Simulation summary

BN (space group F-43m), C_{B}–V_{B} pair, charge -1, spin 1/2, about Cs symmetry, nucleus: N with 4 B at 1.56 to 1.59 Å, 2.43 Å from the atom with the most spin; r2SCAN on HSE06 geometries; quadrupole coupling eQVzz/h of ¹⁴N: 0.06 MHz; net spin on the atom (in its Voronoi cell): 0.037 electrons